crystal & case & theory & remark & apparent activation barrier, referenced to the gas-phase reactant [eV] \\
\hline
HCOOH* → HCOO* + H* on Cp-precovered Ru(0001) (1.9 Cp/nm²) & A = 1.59 nm² & r²SCAN+rVV10//rev-vdW-DF2 & the same calculation in rev-vdW-DF2 missed its lab check on clean surfaces' barriers; any barrier to entering the layer is left out & -0.79 \\
reaction Mo(C6H6)(CO)3* → Mo(cyclo[CCHCHCHCHCH])(CO)3* + H* on Mo(110) precovered with 11.4 O per nm² & A = 1.75 nm² & optB88-vdW//rev-vdW-DF2 & the same calculation in rev-vdW-DF2 missed its lab check on clean surfaces' barriers; the layer has a lower arrangement that the search missed; the layer rearranges into a higher form than its reference, and a lower one may exist; any barrier to entering the layer is left out & 0.13 \\
reaction Rh(MeCp)(chd)* → Rh(cyclo[CH2CHCHCHCHCH])(MeCp)* + H* on Rh(211) precovered with 11.2 H per nm² & 1.78 nm² cell, chd: 1,3-cyclohexadiene & RPBE//rev-vdW-DF2 & the barrier may be too low, as DFT didn't follow the whole path; DFT didn't follow the whole path & 1.36 \\
reaction Al(acac)Cl2* → AlCl2* + acac* on Al/Cu-terminated θ-CuAl2(101) & acac: acetylacetonate & RPBE//rev-vdW-DF2 & DFT didn't follow the whole path; the top lies below the separated reactants or products & 0.55 \\
reaction Al(CH3CH(CH2)CH3)3* → Al(CH3CH(CH2)CH3)2* + CH3CH(CH2)CH3* on Al/Ni-terminated NiAl(110) precovered with 1.2 iPr-amd per nm² & 1.64 nm² cell, iPr-amd: N,N'-diisopropylacetamidinate & optB88-vdW//rev-vdW-DF2 & the same calculation in rev-vdW-DF2 missed its lab check on clean surfaces' barriers; getting through the layer probably has a higher barrier & -0.61 \\
RuH$_2$(PF$_3$)$_4$* → RuH$_2$(PF$_3$)$_3$* + PF$_3$* step on Al-terminated RuAl(100) already holding 4.3 C$_2$H$_5$* per nm² & A = 1.61 nm² & RPBE//rev-vdW-DF2 & the barrier may be too high, as the path starts above the reactants' lowest state & 3.90 \\
the reaction Si2H6* → SiH3SiH2* + H* on Ni/Si-terminated NiSi(010) (axes b < a < c) & - & r²SCAN+rVV10//rev-vdW-DF2 & the same calculation in rev-vdW-DF2 missed its lab check; further bonds break past the saddle & -1.49 \\
fragmentation of surface-bound SiH$_3$N(CH$_3$)$_2$ into N(CH$_3$)$_2$ and SiH$_3$ adsorbates on Si-terminated Mo$_3$Si(110) after preadsorption of 16.3 × 10¹⁴ O atoms/cm² & A = 1.35 nm² & r²SCAN+rVV10//rev-vdW-DF2 & the same calculation in rev-vdW-DF2 missed its lab check on clean surfaces' barriers; the barrier may be too high, as the path starts above the reactants' lowest state; the surface itself rearranges; counts from the reactant's rearranged layer; the top may be too high, as its layer is in a higher form than the reactant's; the search may have missed a lower arrangement of the layer; may include a further rebuilding of the surface; any barrier to entering the layer is left out & 0.07 \\